Relaxed structures from a DFT study of the etch step *InF4 + HF(g) → *InF4-F + H (on 1 F) (HF splitting its H-F bond) on fluorinated bixbyite In2O3(111), with 10.1 F per nm²

They can include metastable forms, forms that only their symmetry keeps from distorting, and reference structures, such as a clean host or a free molecule. Many lattices were held, and may come from another functional. Learned potentials proposed many of the starting structures, and made any amorphous part.

A slab (19 F, 1 H, 48 In and 63 O atoms), relaxed in r2SCAN+rVV10 with the first 40 atoms held:
131
Lattice="14.3236 0 0 -7.1618 12.4046 0 0 0 22.5" pbc="T T F"
O -0.072 6.263 6
O 1.769 9.211 6
O -1.705 9.331 6
O 3.417 6.011 6.369
O -3.668 6.436 6.37
O 0.243 12.359 6.369
O 10.505 0.03 6.508
O 8.788 2.981 6.468
O 1.933 3.287 6.508
O 5.347 3.3 6.468
O 7.343 6.12 6.468
O 9.039 9.083 6.508
In -0.003 8.268 6.784
In 6.966 1.944 6.857
In 9.152 5.06 6.857
In 5.36 5.396 6.857
In -1.804 5.543 6.966
In 3.259 8.071 6.965
In -1.463 11.191 6.966
In 10.611 2.016 7.104
In 3.6 2.203 7.105
In 1.517 5.307 7.093
In 7.267 8.181 7.105
In -3.327 8.433 7.094
In 1.802 11.065 7.093
In 0.326 2.225 7.333
In -5.4 11.005 7.333
In 5.066 11.575 7.333
O 1.904 0.682 7.372
O 12.775 1.308 7.37
O 6.798 10.41 7.373
O 5.116 0.781 7.595
O 11.085 4.04 7.595
O 5.277 7.579 7.595
O -0.346 4.232 7.854
O 3.665 9.989 7.854
O -3.326 10.585 7.854
O 1.596 7.308 8.069
O -1.633 7.364 8.07
O 0.03 10.133 8.069
O 7.252 2.199 8.921
O 8.789 5.117 8.924
O 5.38 5.039 8.956
O 3.442 2.363 9.208
O 7.444 8.181 9.247
O 10.552 1.841 9.256
O 1.97 11.653 9.331
O 1.915 4.903 9.403
O -3.933 8.238 9.353
O 0.321 1.997 9.526
O -5.597 11.098 9.48
O 5.323 11.738 9.491
In 5.354 1.262 9.73
In 2.083 0.788 9.761
In 10.491 4.021 9.787
In 5.565 7.111 9.828
In 6.858 10.212 9.827
In 12.597 1.388 9.885
In 7.101 4.064 9.943
In -3.556 10.232 9.962
In 3.547 10.385 9.972
In 8.726 1.175 10.141
In 0.036 4.175 10.061
In 8.898 6.92 10.145
In 1.771 7.014 10.135
In -2.069 7.346 10.139
In 0.254 10.496 10.136
In 3.764 4.275 10.217
O 5.154 9.123 10.49
O -3.19 12.256 10.459
O -1.948 3.437 10.621
O -0.256 6.337 10.622
O -1.554 9.439 10.562
O 6.847 0.109 10.678
O 1.838 9.102 10.747
O 10.745 5.898 10.821
O 3.753 6.498 10.772
O 5.463 3.002 10.946
O 7.085 5.896 10.921
O 8.841 3.281 11.028
O 1.883 0.769 11.859
H 2.445 2.393 11.88
O 7.208 10.513 11.982
O 3.723 10.906 12.04
O 12.836 1.051 12.054
O 2.834 3.292 12.065
O -3.798 10.06 12.111
O 9.034 0.866 12.21
O 8.729 7.495 12.234
O 0.147 4.113 12.262
F 4.934 4.975 12.387
F 1.772 6.649 12.37
F 5.851 7.577 12.357
O -2.052 7.44 12.499
O 0.178 10.605 12.526
In -1.629 9.433 12.742
In -3.607 12.124 12.657
In -1.661 3.082 12.846
In -0.317 6.216 12.828
In 5.368 9.658 12.776
In 0.19 0.067 12.891
In 7.114 0.228 12.879
In 2.018 9.672 12.922
In 4.797 2.962 13.035
In 7.239 5.962 13.018
In 10.472 6.442 12.988
In 10.895 0.278 13.133
O 5.166 0.945 13.104
In 8.979 2.978 13.148
In 3.89 6.659 13.056
In 8.787 9.363 13.143
F 6.813 3.694 13.348
F -2.242 5.074 13.491
O 9.049 5.048 13.591
F 0.226 8.28 13.561
O 3.664 8.617 13.575
O 10.901 2.302 13.655
In 1.473 3.633 13.919
F -2.204 10.915 14.041
F -5.32 11.351 13.984
F 5.565 11.622 13.993
F 1.041 1.498 14.169
F 3.02 5.163 14.184
F 6.98 9.094 14.194
F -4.157 8.166 14.323
F 2.387 11.376 14.261
F 7.803 1.595 14.358
F 5.736 6.209 14.407
F 3.36 2.729 14.586
F -0.575 3.196 14.641
F 0.533 5.513 14.572
